Cu2InGa4 in C2/m, +3% biaxial strain in the (100) plane, other dimensions held by SOGGA (remark: doubtful) → energy relative to the unstrained cell 13.96 meV/atom
orthorhombic Fe2PdNi5 in No. 55, +0.5% equibiaxial strain in (001) by EAM (force field) → energy relative to the unstrained cell 0.228 meV/atom, mean in-plane stress, positive in tension 0.606 GPa
rhombohedral In4Al3Sb7 in No. 160, +1.5% equibiaxial strain in (0001) by r2SCAN → energy relative to the unstrained cell 4.642 meV/atom, mean in-plane stress, positive in tension 1.484 GPa
hexagonal BaSrO2 in No. 187, -1% strain applied along the [11-20] axis by rigid-ion Morse (force field) → energy relative to the unstrained cell 0.387 meV/atom, uniaxial stress, positive in tension -0.662 GPa